DFT results

[DFT-PBEsol] NH₂/NH-terminated β-Si₃N₄(0001) (6.0 NH₂ nm⁻², 6.0 NH nm⁻²), band of the rock of CH3 bonded to C (mixed with the rock of CH3 bonded to N; the higher in wavenumber of 2 such; 2 modes per cell) at the reacting site before the step N-Hf(NH2)(NEtMe)2* + NH3 → N-Hf(NH2)2(NEtMe)* + HNEtMe (earlier: Hf(NEtMe)4 binds at N-H and loses NEtMe as HNEtMe, then NH3 replaces the grafted group's NEtMe with NH2, releasing HNEtMe), cell area 1.5 nm² (remark: not checked against measurements): infrared intensity I⊥ (per cell, field perpendicular to the surface plane) = 3.7 km/mol
[r²SCAN+rVV10] low-cristobalite SiO₂(101) (single-silanol coverage: 4.9 nm⁻²), band of the bend of OH bonded to Si (mixed with the Si-O stretch of OH bonded to Si; motion of the slab's own bonds; 3 modes per cell) at the reacting site after the step O-SiMe3* + AlMe3 → O-AlMe2* + SiMe4 (earlier: SiMe3(NMe2) binds at O-H and loses NMe2 as HNMe2), cell area 1.6 nm² (remark: not checked against measurements; the product may have lower forms): infrared intensity I⊥ (per cell, field perpendicular to the surface plane) = 260 km/mol
[r²SCAN+rVV10] Ge(100)-(2×1), with one OH and one H on each dimer, and every OH on the same side of the row, band of the torsion of OH bonded to Ge (one mode per cell) at the reacting site after the step O-H* + HfCl4 → O-HfCl3* + HCl, 1.3 nm² cell (remark: not checked against measurements; the product may have lower forms): infrared intensity I⊥ (per cell, field perpendicular to the surface plane) = 0.2 km/mol
[rev-vdW-DF2] bare ruthenium (0001) substrate, band of the in-plane vibration of H bonded to three Ru (mixed with the up-and-down vibration of H bonded to three Ru; the higher in wavenumber of 2 such; one mode per cell) at the reacting site after the step C5H5* → C5H4* + H* (earlier: Cp is adsorbed alone), cell area 1.0 nm² (remark: not checked against measurements; the product may have lower forms): infrared intensity I⊥ (per cell, field perpendicular to the surface plane) = 0.7 km/mol
[DFT-PBEsol] amorphous InGaZnO₄ surface carrying 6.9 × 10¹⁴ OH/cm², band of the Ga-O stretch of OH bonded to Ga (the lower in wavenumber of 2 such; one mode per cell) at the reacting site before the step O-ZrCl3* + H2O → O-ZrCl2(OH)* + HCl (earlier: ZrCl4 binds at O-H and loses Cl as HCl), cell area 1.2 nm² (remark: not checked against measurements; one small patch, and a learned potential made the glass; other bonds also changed, which the equation doesn't show; rough, from few k-points): IR intensity per cell summed over both in-plane directions = 120 km/mol
[DFT-PBEsol] hydrogen-terminated silicon (100)-(2×1) with one hydrogen atom at each end of every dimer, band of the N-C stretch of CH2 bonded to C and N (mixed with the N-C stretch of CH3 bonded to N; one mode per cell) at the reacting site after the step Si-H* + Hf(NEtMe)4 → Si-NEtMe* + HfH(NEtMe)3, cell area 1.2 nm² (remark: not checked against measurements; the product may have lower forms): infrared intensity I⊥ (per cell, field perpendicular to the surface plane) = 2.2 km/mol
[DFT-PBEsol] (0001)-oriented hexagonal La₂O₃ with a hydroxylated surface (OH coverage: 10.0 nm⁻²), band of the O-H stretch of weakly hydrogen-bonded OH bonded to three La (the lower in wavenumber of 2 such; one mode per cell) at the reacting site after the step O-HfCl3* + H2O → O-HfCl2(OH)* + HCl (earlier: HfCl4 binds at O-H and loses Cl as HCl), cell area 1.2 nm² (remark: not checked against measurements; one of several forms of this termination; the product may have lower forms): infrared intensity I⊥ (per cell, field perpendicular to the surface plane) = 60 km/mol